compound & case & theory & remark & isotropic HFCC for ¹³C [MHz] & dipolar ¹³C hyperfine coupling constant T (A∥ = a_iso + 2T) [MHz] & net unpaired spin inside the atomic Voronoi polyhedron [electrons] & spin-up minus spin-down s occupation in the atom's PAW sphere [electrons] & net p-electron spin within the atom's projector augmented-wave sphere [electrons] \\
\hline
4H-SiC & interstitial F atom neighboring a Si vacancy, 4H polytype, charge 0, spin 3/2, on the hexagonal site of Si, about Cs symmetry, nucleus: C with 4 Si at 1.87 to 1.90 Å, 2.87 Å from the atom with the most spin, mean of 2 alike & DFT-HSE06 & a state with opposed spins is lower; not HSE06's ground state & 7.20 & 1.47 & 0.040 & 0.004 & 0.021 \\